Al6Ru5 (space group C2/m), point defect Zn_Al (13-fold site), 1/18 substitution / r2SCAN meta-GGA / a-axis length 7.316 Å / b lattice parameter 12.47 Å / unit-cell parameter c 4.180 Å / mean distance between the dopant and its 13 nearest neighbours 2.766 Å / ΔV_atom/V_atom -0.064 %
SrPtNiGa2 (space group Cmme), Cu substituting for Ni, 1 in 6 / N12 / DOS near EF (about ±0.4 eV) 0.507 states/eV per atom
Ge6HfN6Sc17 (space group Amm2) / r2SCAN meta-GGA / DOS near EF (about ±0.4 eV) 0.590 states/eV per atom
Ta3Mn7FeAl (space group P3m1), neutral Ta vacancy (next to 3 Al, 3 Fe, 9 Mn and 1 Ta), 36-atom cell, from the pure elements / DFT (PBEsol) / E_f 4.25 eV
AsBiZr2 (space group P63/mmc), point defect Sb_Bi, 1/8 substitution / HSE06 hybrid DFT / substitution energy E_sub -0.65 eV
S8TaZr3 (space group R-3m), neutral point defect S_i, supercell size: 24 atoms, reference: pure elements / r2SCAN+D3(BJ) / E_f 1.08 eV
S8SnVW2 (space group Imm2), neutral vanadium on the W site, 24-atom host supercell / MS-B86bl / DOS near EF (about ±0.4 eV) 0.326 states/eV per atom / spin polarisation in the vicinity of the Fermi level 22.39 % / net spin magnetic moment per cell 2.513 Bohr magnetons / largest local magnetic moment (spin contribution) 1.279 Bohr magnetons
GeNi2 (space group P63/mmc), point defect Bi_Ge, 1/12 substitution / HSE06 hybrid DFT / substitution energy E_sub 1.94 eV